| crystal | space group | case | functional | remark | result | experimental value |
|---|---|---|---|---|---|---|
| ordered Cs0.5Rb0.5CuH2 | F-43m, cubic | - | HSE06 | - | ρ 4.595 g cm⁻³; average nearest-neighbour interatomic distance 2.118 Å; unit-cell edge length a 7.965 Å; mean distance between the cesium site and the 20 closest atoms 3.361 Å | - |
| Au2NiIn | I4/mmm | - | r²SCAN | - | ρ 14.33 g cm⁻³; average nearest-neighbour interatomic distance 2.835 Å; mean distance between the nickel site and the 12 closest atoms 2.855 Å | - |
| Co2CuAl | P4/mmm, tetragonal | - | PBEsol | - | ρ 7.756 g cm⁻³; average nearest-neighbour interatomic distance 2.499 Å; unit-cell edge length a 3.572 Å; lattice parameter c 3.496 Å; mean distance between the cobalt site and the 12 closest atoms 2.508 Å | - |
| NbCo2Ag | P4/mmm, tetragonal | 33% unlike-species pairs, P4/mmm ordering | r²SCAN | - | ρ 9.582 g cm⁻³; average nearest-neighbour interatomic distance 2.581 Å | - |
| BeHg2ZnTe4 | R3m, rhombohedral | - | PBEsol | - | ρ 6.888 g cm⁻³; average nearest-neighbour interatomic distance 2.623 Å; unit-cell edge length a 4.363 Å; lattice parameter c 43.25 Å; mean distance between the beryllium site and the 4 closest atoms 2.559 Å | - |
| titanium(IV) selenide | P63/mmc, hexagonal | - | r2SCAN+D3(BJ) | - | ρ 5.145 g cm⁻³; average nearest-neighbour interatomic distance 2.567 Å; unit-cell edge length a 3.483 Å; lattice parameter c 12.65 Å; mean distance between the selenium site and the 3 closest atoms 2.567 Å | TiSe2 (hexagonal, P-3m1): density 5.26 g/cm³ |
| C3Se8 | P-1, triclinic | - | HSE06+D3 | - | ρ 3.972 g cm⁻³; average nearest-neighbour interatomic distance 1.894 Å; unit-cell edge length a 4.706 Å; cell parameter along the b axis 9.617 Å; lattice parameter c 12.71 Å; average distance from the Se site to its first coordination shell 2.086 Å | - |
| Ti3Pt3Si2Ge | P-6, hexagonal | - | r²SCAN | - | ρ 10.49 g cm⁻³; average nearest-neighbour interatomic distance 2.503 Å; unit-cell edge length a 6.454 Å; lattice parameter c 3.765 Å; mean distance between the platinum site and the 4 closest atoms 2.473 Å | - |
| Mn6In2N | P4/mmm, tetragonal | - | r²SCAN | - | ρ 7.115 g cm⁻³; average nearest-neighbour interatomic distance 2.405 Å; unit-cell edge length a 4.039 Å; lattice parameter c 8.202 Å; average distance from the Mn site to its first coordination shell 2.687 Å | - |
| Sn2HgSeTe2 | Imm2, orthorhombic | - | r²SCAN | - | ρ 7.236 g cm⁻³; average nearest-neighbour interatomic distance 2.951 Å; unit-cell edge length a 4.365 Å; cell parameter along the b axis 5.957 Å; mean distance between the tin site and the 6 closest atoms 3.064 Å | - |
| MnGaSbS | R3m | - | HSE06 | not the ground state | ρ 4.436 g cm⁻³; average nearest-neighbour interatomic distance 2.470 Å; unit-cell edge length a 4.214 Å; lattice parameter c 20.34 Å; mean distance between the manganese site and the 4 closest atoms 2.593 Å | - |
| ordered RbKMgSn0.5Si0.5 | Amm2, orthorhombic | - | r²SCAN | - | ρ 2.375 g cm⁻³; average nearest-neighbour interatomic distance 3.181 Å; unit-cell edge length a 6.510 Å; cell parameter along the b axis 11.08 Å; lattice parameter c 8.617 Å; mean distance between the magnesium site and the 2 closest atoms 2.675 Å | - |